DFT results

Crystal & Case & Theory & Remark & Result \\
\hline
Zr migration along the hcp Ru (10$\bar{1}$1)[1$\bar{2}$10] symmetric tilt GB & - & RPBE & the same calculation in r2SCAN missed its lab check & activation energy including any defect formation (along [1-210]) 3.47 eV; activation energy including any defect formation (along [10-1-2]) 4.29 eV; activation energy in the easiest direction minus the bulk's -0.95 eV; activation energy in the easiest direction minus the bulk's, plus the segregation energy -1.51 eV \\
magnesium diffusion in the Cu lattice & - & PBEsol & the same calculation in r2SCAN missed its lab check & activation energy including any defect formation 1.88 eV \\
Mg diffusion along the Σ3 (112)[1-10] symmetric tilt grain boundary in fcc Rh & - & PBEsol & the same calculation in r2SCAN missed its lab check & activation energy including any defect formation (along [1-10]) 2.74 eV; activation energy including any defect formation (along [11-1]) 2.85 eV; activation energy in the easiest direction minus the bulk's -1.19 eV; activation energy in the easiest direction minus the bulk's, plus the segregation energy -1.42 eV \\
Ti diffusion in bulk fcc Al & - & RPBE & the same calculation in r2SCAN missed its lab check & activation energy including any defect formation 2.06 eV \\
Sn diffusion along the coincidence-site-lattice interface between Cu(111) and Ru(0001) & matched at 13:12 surface cells, rotated by 16.1°, Ru strained by -2.7% and -2.7% & PBEsol & the same calculation in r2SCAN missed its lab check; an idealized interface & activation energy including any defect formation (along [-101]) 1.57 eV; activation energy including any defect formation (along [1-21]) 1.57 eV; activation energy in the easiest direction minus the bulk's -0.21 eV; activation energy in the easiest direction minus the bulk's, plus the segregation energy -0.63 eV \\
diffusive transport of oxygen along the Σ3[1$\bar{1}$0](112) symmetric tilt GB in niobium (bcc) & - & RPBE & the same calculation in r2SCAN missed its lab check & activation energy including any defect formation (along [1-10]) 1.33 eV; activation energy including any defect formation (along [11-1]) 1.31 eV; activation energy in the easiest direction minus the bulk's 0.39 eV; activation energy in the easiest direction minus the bulk's, plus the segregation energy 0.15 eV \\
Ag diffusion along the Σ3 (112)[1-10] symmetric tilt grain boundary in bcc Mo & - & PBEsol & the same calculation in r2SCAN missed its lab check & activation energy including any defect formation (along [1-10]) 3.81 eV; activation energy including any defect formation (along [11-1]) 3.67 eV; activation energy in the easiest direction minus the bulk's -0.13 eV; activation energy in the easiest direction minus the bulk's, plus the segregation energy -0.49 eV \\
Zn diffusion along the coincidence interface of Ru(0001) with O-terminated α-quartz SiO2(0001) & matched at 13:4 surface cells, rotated by 13.9°, SiO2 strained by -0.9% and -0.9% & r2SCAN & this method missed its lab check; an idealized interface; metastable, as the host can rebuild around the defect & activation energy including any defect formation (along [2-1-10]) 1.22 eV; activation energy including any defect formation (along [01-10]) 1.22 eV; activation energy in the easiest direction minus the bulk's -3.49 eV; activation energy in the easiest direction minus the bulk's, plus the segregation energy -4.83 eV \\
H diffusion along the coincidence interface of Ir(111) with TiN(001) & matched at 16:11 surface cells, rotated by 4.3°, TiN strained by 3.6% and 0.3% & r2SCAN & this method missed its lab check; an idealized interface & activation energy including any defect formation (along [-101]) 0.32 eV; activation energy including any defect formation (along [1-21]) 0.32 eV; activation energy in the easiest direction minus the bulk's 0.02 eV; activation energy in the easiest direction minus the bulk's, plus the segregation energy -0.81 eV \\
Cl diffusion along the coincidence interface between Cu (111) and the O-terminated (0001) face of α-quartz SiO$_2$ & matched at 4:1 surface cells, rotated by 0°, SiO2 strained by 2.8% and 2.8% & r2SCAN & this method missed its lab check; an idealized interface & activation energy including any defect formation (along [-101]) 1.74 eV; activation energy including any defect formation (along [1-21]) 1.74 eV \\
Zn diffusion along the coincidence interface of Cu(111) with N-terminated WC-type TaN(0001) & matched at 4:3 surface cells, rotated by 30°, TaN strained by -0.6% and -0.6% & r2SCAN & this method missed its lab check; an idealized interface & activation energy including any defect formation (along [-101]) 0.84 eV; activation energy including any defect formation (along [1-21]) 0.84 eV; activation energy in the easiest direction minus the bulk's -1.07 eV; activation energy in the easiest direction minus the bulk's, plus the segregation energy -1.12 eV \\
C diffusion along the Σ17 (410)[001] symmetric tilt grain boundary in fcc Ag & - & RPBE & the same calculation in r2SCAN missed its lab check & activation energy including any defect formation (along [001]) 0.31 eV; activation energy including any defect formation (along [1-40]) 0.82 eV; activation energy in the easiest direction minus the bulk's -0.40 eV; activation energy in the easiest direction minus the bulk's, plus the segregation energy -0.86 eV \\
Zn diffusion along the coincidence interface of Cu(111) with C-terminated 3C-SiC(-1-1-1) & matched at 13:9 surface cells, rotated by 13.9°, SiC strained by -1.4% and -1.4% & r2SCAN & this method missed its lab check; an idealized interface & activation energy including any defect formation (along [-101]) 1.06 eV; activation energy including any defect formation (along [1-21]) 1.06 eV; activation energy in the easiest direction minus the bulk's -0.85 eV; activation energy in the easiest direction minus the bulk's, plus the segregation energy -0.92 eV \\
Ag diffusion along the coincidence interface between Ir (111) and the O-terminated (0001) face of α-quartz SiO$_2$ & matched at 13:4 surface cells, rotated by 13.9°, SiO2 strained by -0.4% and -0.4% & r2SCAN & this method missed its lab check; an idealized interface & activation energy including any defect formation (along [-101]) 1.79 eV; activation energy including any defect formation (along [1-21]) 1.79 eV; activation energy in the easiest direction minus the bulk's -2.25 eV; activation energy in the easiest direction minus the bulk's, plus the segregation energy -3.98 eV \\
phosphorus diffusion in bulk face-centered cubic iridium & - & PBEsol & the same calculation in r2SCAN missed its lab check & activation energy including any defect formation 2.59 eV \\
migration of silicon in the plane of the coincidence interface between Al(111) and the Ti-terminated (111) face of TiN & matched at 13:12 surface cells, rotated by 16.1°, TiN strained by -1.7% and -1.7% & RPBE & the same calculation in r2SCAN missed its lab check; an idealized interface & activation energy including any defect formation (along [-101]) 1.32 eV; activation energy including any defect formation (along [1-21]) 1.32 eV \\